Computed values

Compound & Space group & System & Method & Result \\
\hline
reedmergnerite (NaSi3BO8) & - & - & diffusion Monte Carlo on cohesion (with LDA's fixed nodes, against r2SCAN+rVV10) & cohesive energy correction ΔE_coh from diffusion quantum Monte Carlo -0.06 eV/atom \\
hexagonal In1 La1 Rh1 & P-62m & non-spin-polarized & r²SCAN & volume 23.2 Å^3/atom \\
Ba6Re2ON6 & R-3 & - & r²SCAN & formation energy from the elements -1.15 eV/atom \\
MgPdTe & F-43m & - & r²SCAN & formation energy from the elements -0.74 eV/atom \\